First-principles data

AlGa2P2As (I-4m2, no. 119) / GFN1-xTB (tight binding) / G_H: 34.59 GPa / E_Hill: 88.21 GPa / second-order elastic constant C11: 118.5 GPa / second-order elastic constant C12: 30.14 GPa / second-order elastic constant C13: 48.98 GPa / second-order elastic constant C33: 95.44 GPa
Ti2NbHfN4 (Cmmm, no. 65) / PET-OMAD-S (machine-learned potential) / G_H: 149.8 GPa / E_Hill: 380.3 GPa / Poisson's ratio (Hill): 0.269 / polycrystalline P-wave velocity: 7.429 km/s / aggregate shear-wave velocity V_S: 4.175 km/s / Θ_D (elastic): 637.4 K
CoAu2CuSn2 (Immm) / hybrid DFT (HSE06) (remark: not the ground state; doubtful) / G_H: 29.28 GPa / E_Hill: 79.59 GPa / Poisson's ratio (Hill): 0.359 / polycrystalline P-wave velocity: 3.427 km/s / aggregate shear-wave velocity V_S: 1.607 km/s / Θ_D (elastic): 204.0 K
zinc-blende Si0.5Ge0.5 (F-43m, no. 216), at 1.5 gigapascals / PET-OMAD-S (machine-learned potential) / G_H: 46.44 GPa / E_Hill: 117.5 GPa / second-order elastic constant C11: 127.2 GPa / second-order elastic constant C12: 61.54 GPa / second-order elastic constant C44: 58.55 GPa / Poisson's ratio (Hill): 0.265
Ba4CaBi2O2 (P4/mmm) / MACE-MPA-0 (machine-learned potential) / G_H: 16.92 GPa / E_Hill: 43.89 GPa / second-order elastic constant C11: 53.36 GPa / second-order elastic constant C12: 32.95 GPa / second-order elastic constant C13: 21.32 GPa / second-order elastic constant C33: 66.08 GPa
PtW (P-1, no. 2) / PET-OMat-S (machine-learned potential) / G_H: 99.12 GPa / E_Hill: 265.2 GPa / Poisson's ratio (Hill): 0.338 / polycrystalline P-wave velocity: 4.492 km/s / aggregate shear-wave velocity V_S: 2.223 km/s / Θ_D (elastic): 296.8 K
Sr2LiNSe (P4/mmm, no. 123) / PBEsol+D3 / G_H: 43.82 GPa / E_Hill: 105.4 GPa / second-order elastic constant C11: 146.9 GPa / second-order elastic constant C12: 28.72 GPa / second-order elastic constant C13: 21.19 GPa / second-order elastic constant C33: 104.8 GPa
ordered Cd0.2Zn0.8O (R3m, no. 160) / DFT-PBEsol / G_H: 32.05 GPa / E_Hill: 88.98 GPa / second-order elastic constant C11: 176.7 GPa / second-order elastic constant C12: 111.1 GPa / second-order elastic constant C13: 99.98 GPa / second-order elastic constant C33: 223.9 GPa
Hg2GeSiAs4 (I-42m, no. 121) / PET-MAD-S 1.6 (machine-learned potential) / G_H: 28.38 GPa / E_Hill: 74.38 GPa / second-order elastic constant C11: 87.48 GPa / second-order elastic constant C12: 53.09 GPa / second-order elastic constant C13: 52.38 GPa / second-order elastic constant C33: 97.91 GPa
pyrite-type platinum diphosphide (Pa-3, no. 205) / PET-OMAD-S (machine-learned potential) / G_H: 98.80 GPa / E_Hill: 248.6 GPa / second-order elastic constant C11: 359.8 GPa / second-order elastic constant C12: 77.03 GPa / second-order elastic constant C44: 77.47 GPa / Poisson's ratio (Hill): 0.258
half-Heusler CdLiP / PET-OMAD-S (machine-learned potential) / G_H: 36.43 GPa / E_Hill: 90.67 GPa / second-order elastic constant C11: 101.8 GPa / second-order elastic constant C12: 37.77 GPa / second-order elastic constant C44: 39.70 GPa / Poisson's ratio (Hill): 0.244
Li6Br2I3Cl (P1) / PET-OMat-S+D3(BJ) (machine-learned potential) / G_H: 6.10 GPa / E_Hill: 16.67 GPa / highest Γ-point phonon frequency of the simulation cell: 381.1 1/cm / energy relative to the composition-weighted average of Li3BrI2 and Li3BrCl2 in their Imm2 forms: 6.302 meV atom⁻¹ / Poisson's ratio (Hill): 0.366 / polycrystalline P-wave velocity: 2.985 km/s
NiCaOS (Cmc21, no. 36) / MACE-MPA-0 (machine-learned potential) / G_H: 36.18 GPa / E_Hill: 90.90 GPa / highest Γ-point phonon frequency of the simulation cell: 405.1 1/cm / Poisson's ratio (Hill): 0.256 / polycrystalline P-wave velocity: 5.601 km/s / aggregate shear-wave velocity V_S: 3.207 km/s
Cs2ThSnS4 (P2/m) / PET-MAD-S 1.6 (machine-learned potential) / G_H: 22.37 GPa / E_Hill: 55.52 GPa / Poisson's ratio (Hill): 0.241 / polycrystalline P-wave velocity: 3.660 km/s / aggregate shear-wave velocity V_S: 2.139 km/s / Θ_D (elastic): 223.3 K
WMoSi2C4 (P3m1, no. 156) / PET-OMAD-S (machine-learned potential) / G_H: 86.44 GPa / E_Hill: 230.1 GPa / second-order elastic constant C11: 341.9 GPa / second-order elastic constant C12: 150.9 GPa / second-order elastic constant C13: 151.5 GPa / second-order elastic constant C33: 469.8 GPa
TlLaSe2 (R-3m, no. 166) / SevenNet-l3i5 (machine-learned potential) / G_H: 15.92 GPa / E_Hill: 41.44 GPa / second-order elastic constant C11: 62.02 GPa / second-order elastic constant C12: 23.40 GPa / second-order elastic constant C13: 24.18 GPa / second-order elastic constant C33: 47.56 GPa
CrMoSi3C5 (R3m) / PET-OMat-S (machine-learned potential) / G_H: 92.33 GPa / E_Hill: 238.1 GPa / second-order elastic constant C11: 332.3 GPa / second-order elastic constant C12: 114.6 GPa / second-order elastic constant C13: 105.2 GPa / second-order elastic constant C33: 381.0 GPa
V3WZr2 (R-3m, no. 166) / PET-OMat-S (machine-learned potential) / G_H: 22.90 GPa / E_Hill: 65.04 GPa / second-order elastic constant C11: 158.7 GPa / second-order elastic constant C12: 110.1 GPa / second-order elastic constant C13: 123.1 GPa / second-order elastic constant C33: 206.3 GPa
Ba2AlNbO6 (barium aluminum niobate) (Fm-3m, no. 225) / SOGGA / G_H: 106.1 GPa / E_Hill: 264.9 GPa / second-order elastic constant C11: 281.6 GPa / second-order elastic constant C12: 122.4 GPa / second-order elastic constant C44: 128.6 GPa
Al2Cd2Se5 (P-3m1, no. 164) / rVV10 / G_H: 17.50 GPa / E_Hill: 45.83 GPa / second-order elastic constant C11: 78.92 GPa / second-order elastic constant C12: 35.76 GPa / second-order elastic constant C13: 20.72 GPa / second-order elastic constant C33: 57.34 GPa
YRbTe2 (P-3m1, no. 164) / MACE-MPA-0 (machine-learned potential) / G_H: 14.94 GPa / E_Hill: 37.38 GPa / second-order elastic constant C11: 48.88 GPa / second-order elastic constant C12: 16.32 GPa / second-order elastic constant C13: 12.22 GPa / second-order elastic constant C33: 46.31 GPa
Al3NP2 (C222) / DFT-PBEsol / G_H: 57.05 GPa / E_Hill: 146.2 GPa / Poisson's ratio (Hill): 0.281 / H_V (empirical estimate): 8.614 GPa / polycrystalline P-wave velocity: 8.427 km/s / aggregate shear-wave velocity V_S: 4.647 km/s
MoTiN (Imma, no. 74) / SevenNet-l3i5 (machine-learned potential) (remark: doubtful: it relaxed to a cell whose proportions differ from the given one's by over 8%) / G_H: 88.69 GPa / E_Hill: 235.6 GPa / Poisson's ratio (Hill): 0.328 / polycrystalline P-wave velocity: 6.941 km/s / aggregate shear-wave velocity V_S: 3.511 km/s / Θ_D (elastic): 509.9 K
ordered Sc0.2Al0.8N (I-4m2, no. 119) / MACE-MPA-0 (machine-learned potential) / G_H: 74.32 GPa / E_Hill: 195.9 GPa / second-order elastic constant C11: 353.3 GPa / second-order elastic constant C12: 61.82 GPa / second-order elastic constant C13: 145.2 GPa / second-order elastic constant C33: 215.8 GPa